formula	system	method	remark	length of the hop over the barrier [Å]	largest net move of an atom of the glass in the hop over the barrier [Å]	barrier of that single hop from its shallower side (at coarser settings) [eV]	barrier of that single hop from its deeper side (at coarser settings) [eV]
amorphous-phase GeSe2	one N2 molecule, at one supercell's bottleneck, with a closest N–Se contact of 2.97 Å and its centre 2.51 Å from the nearest atom of the empty host	r2SCAN+rVV10	a learned potential made the glass	5.1	1.0	0.18	0.85